{"compound": "rock-salt ThC", "space_group": "Fm-3m", "method": "r2SCAN meta-GGA", "theoretical density [g/cc]": 10.51, "ΔE vs. competing phases [meV atom⁻¹]": -2, "cohesive energy [eV per atom]": 7.19, "density of states at the Fermi level [per eV per atom]": 0.395, "measured": "density 10.6 g/cm³ (cubic, 298 K), cohesive energy 7.35 eV per atom (cubic, atomization energy from thermochemical data at 298 K)"}
{"compound": "U2ReOs2", "space_group": "Cmcm", "system": "nonmagnetic calculation", "method": "r2SCAN meta-GGA", "theoretical density [g/cc]": 20.14, "cohesive energy [eV per atom]": 7.02, "density of states at the Fermi level [per eV per atom]": 0.954}
{"compound": "Ca2CoNi3", "space_group": "P63/mmc", "method": "r2SCAN meta-GGA", "theoretical density [g/cc]": 5.62, "ΔE vs. competing phases [meV atom⁻¹]": 80, "cohesive energy [eV per atom]": 3.83, "density of states at the Fermi level [per eV per atom]": 0.81}
{"compound": "TiSb2S5", "space_group": "C2/m", "method": "vdW-DF-cx", "theoretical density [g/cc]": 3.94, "ΔE vs. competing phases [meV atom⁻¹]": 84, "density of states at the Fermi level [per eV per atom]": 0.10}
{"compound": "La2Bi", "space_group": "I4/mmm", "method": "r2SCAN meta-GGA", "theoretical density [g/cc]": 7.81, "ΔE vs. competing phases [meV atom⁻¹]": -31, "cohesive energy [eV per atom]": 4.30, "density of states at the Fermi level [per eV per atom]": 0.78}
{"compound": "Lu2CoSi3", "space_group": "P6/mmm", "method": "r2SCAN meta-GGA", "theoretical density [g/cc]": 7.92, "cohesive energy [eV per atom]": 5.28, "density of states at the Fermi level [per eV per atom]": 0.45}
{"compound": "(C2H4O2)2(Cl2)", "space_group": "P-1", "method": "r²SCAN+D4", "theoretical density [g/cc]": 1.55, "ΔE vs. competing phases [meV atom⁻¹]": 197}
{"compound": "GeC3P", "space_group": "C2/m", "method": "r²SCAN+rVV10", "theoretical density [g/cc]": 2.95, "ΔE vs. competing phases [meV atom⁻¹]": 219, "cohesive energy [eV per atom]": 5.94, "density of states at the Fermi level [per eV per atom]": 0.01}
{"compound": "NiV2O6", "space_group": "P21/c", "method": "DFT (PBEsol)", "theoretical density [g/cc]": 4.94}
{"compound": "BaAl2O4", "space_group": "Ama2", "method": "r2SCAN meta-GGA", "theoretical density [g/cc]": 4.08, "cohesive energy [eV per atom]": 6.27, "measured": "BaAl2O4 (P63): density 3.99 g/cm³"}
{"compound": "Re5Os3Pd4", "space_group": "R3m", "method": "r2SCAN meta-GGA", "theoretical density [g/cc]": 18.33, "cohesive energy [eV per atom]": 6.59, "density of states at the Fermi level [per eV per atom]": 0.86}
{"compound": "Ba2Fe2OSe2F2", "space_group": "I4/mmm", "method": "r2SCAN meta-GGA", "theoretical density [g/cc]": 5.78}
{"compound": "PbZnF6", "space_group": "R-3", "method": "r²SCAN+U", "theoretical density [g/cc]": 5.81, "ΔE vs. competing phases [meV atom⁻¹]": -44}
{"compound": "Cs2BaPa2O7", "space_group": "I4/mmm", "method": "r2SCAN meta-GGA", "theoretical density [g/cc]": 6.88, "ΔE vs. competing phases [meV atom⁻¹]": -57, "cohesive energy [eV per atom]": 6.31}
{"compound": "NiAs-type MnO", "space_group": "P63/mmc", "method": "r2SCAN meta-GGA", "theoretical density [g/cc]": 5.47, "ΔE vs. competing phases [meV atom⁻¹]": 120, "cohesive energy [eV per atom]": 4.82, "measured": "MnO (Fm-3m): density 5.4 g/cm³ (298 K), cohesive energy 915.1 kJ/mol, or 4.742 eV per atom (298 K)"}
{"compound": "Th7Fe3", "space_group": "P63mc", "method": "DFT (PBE)", "theoretical density [g/cc]": 11.76, "ΔE vs. competing phases [meV atom⁻¹]": -33, "cohesive energy [eV per atom]": 6.00, "density of states at the Fermi level [per eV per atom]": 1.15}
{"compound": "Fe5O6", "space_group": "P-1", "method": "r²SCAN+U", "theoretical density [g/cc]": 5.29, "ΔE vs. competing phases [meV atom⁻¹]": 69}
{"compound": "IrTeBr", "space_group": "P3m1", "method": "r2SCAN meta-GGA", "theoretical density [g/cc]": 8.07, "ΔE vs. competing phases [meV atom⁻¹]": 21, "cohesive energy [eV per atom]": 3.91}
{"compound": "ScNiAs", "space_group": "Pnma", "method": "DFT (PBE)", "theoretical density [g/cc]": 6.41, "ΔE vs. competing phases [meV atom⁻¹]": -83, "cohesive energy [eV per atom]": 4.97, "density of states at the Fermi level [per eV per atom]": 0.06}
{"compound": "Ca5Rh9B2Bi2", "space_group": "P-6m2", "method": "r2SCAN meta-GGA", "theoretical density [g/cc]": 8.23, "ΔE vs. competing phases [meV atom⁻¹]": 1, "cohesive energy [eV per atom]": 4.84, "density of states at the Fermi level [per eV per atom]": 0.53}
{"compound": "CoNi3Pd4", "space_group": "P4/mmm", "method": "r2SCAN meta-GGA", "theoretical density [g/cc]": 10.60, "cohesive energy [eV per atom]": 4.34}
{"compound": "NaCuMnTe2", "space_group": "P-6m2", "method": "r2SCAN meta-GGA", "theoretical density [g/cc]": 5.09, "cohesive energy [eV per atom]": 3.14}
{"compound": "MnV2O6", "space_group": "P42/mnm", "method": "r2SCAN meta-GGA", "theoretical density [g/cc]": 4.86, "ΔE vs. competing phases [meV atom⁻¹]": 37, "cohesive energy [eV per atom]": 5.72, "density of states at the Fermi level [per eV per atom]": 0.40}
{"compound": "Bi2MgFeO6", "space_group": "R3", "method": "r²SCAN+U", "theoretical density [g/cc]": 7.86, "ΔE vs. competing phases [meV atom⁻¹]": 65}